Formula  Symmetry  Theory  Result
GaHgLa  P6₃/mmc  PBEsol  B0 66 GPa
Ag₂La₂CaSrTe₆  Pm  r²SCAN  atomic volume 32.9 Å3/atom